We ran PBEsol on the hafnium zirconium oxide HfZrO₄ in #115 (under biaxial strain of -2% in the (001) plane) and found that its unit-cell edge length a is 3.498 Å, its unit cell dimension c is 5.204 Å, its mass density is 8.704 g/cm3, its mean nearest-neighbour (NN) spacing is 2.047 Å, its shortest Zr nearest-neighbour distance is 2.053 Å and its maximum first-shell bond length around zirconium is 2.053 Å.
We ran PBEsol on Al₃As₂P in #36 and found that its formation energy is -0.48 eV per atom.
When the zirconium ruthenium nitride ZrRuN₂ in #166 is calculated with PBEsol, the mass density is 8.851 g/cm3, the mean nearest-neighbour (NN) spacing is 2.173 Å, the unit-cell edge length a is 3.286 Å, the unit cell dimension c is 13.26 Å and the average of the 6 shortest interatomic distances from the Ru site is 2.148 Å.
When PrMn₂Ge₂C in #123 is calculated with PBE, the net spin moment is 0.65 Bohr magnetons per atom.
When a 2D slab of vanadium molybdenum rhenium sulfide V₂MoReS₈ (uniaxial strain of +1.5% in the sheet plane, transverse to the shortest primitive vector) is calculated with PBE, the D(E) averaged from about 0.2 eV below to about 0.2 eV above EF is 0.362 states/eV per atom, the total energy per atom referenced to zero strain is 1.913 meV atom⁻¹ and the uniaxial membrane stress (negative in compression) is 1.601 N/m.
When the rubidium silver selenide RbAgSe in #216 is calculated with SCAN, the electron effective mass is 0.13 m_0.
When Al₂PBi in #160 is calculated with r2SCAN, the formation energy is -0.24 eV per atom.
When YPtIn in P-62m is calculated with PBEsol, the volume per atom is 21.0 Å3/atom.
We ran r2SCAN on the cesium palladium chromium fluoride CsPdCrF₆ in #74 and found that its calculated lowest unoccupied minus highest occupied band energy on the Brillouin-zone sampling grid (can exceed the band gap, 0 if smaller than 0.1 eV) is 1.41 eV.
When trigonal Y₂O₂S is calculated with B3LYP, the calculated Eg (direct) is 4.979 eV.
We ran r2SCAN on SrFeNO₂ in #123 and found that its D(E) averaged from about 0.2 eV below to about 0.2 eV above EF is 0.406 states/eV per atom, its spin polarization near the Fermi level is 39.67 % and its largest local spin magnetic moment μ_spin is 2.681 Bohr magnetons.
When WMo3Te8 in P-6m2 (+2.4% biaxial strain in the (0001) plane, other dimensions held) is calculated with rev-vdW-DF2, the mean nearest-neighbour (NN) spacing is 2.750 Å, the shortest W nearest-neighbour distance is 2.753 Å and the maximum first-shell bond length around tungsten is 2.753 Å.